DFT results

Al_i in amorphous La2Hf2O7 (Fermi level at mid-gap) was studied in r²SCAN+rVV10 on r²SCAN geometries (remark: not checked against measurements; a learned potential made the glass), where its stable charge state q equals 3 e. Within r2SCAN, Ir_i in amorphous Na2Si2O5 (Fermi level at mid-gap) (remark: not checked against measurements; a learned potential made the glass) is found to have a stable charge state q of 2 e.